formula & symmetry & functional & remark & result \\
\hline
tetragonal Ba2CoNaN & P4/mmm & PBEsol & - & volume 24.2 Å³/atom \\
orthorhombic Co2IrNi2Al5 & Amm2 & vdW-DF-cx & doubtful: it includes the strain energy of another functional's geometry & formation enthalpy -0.67 eV/atom \\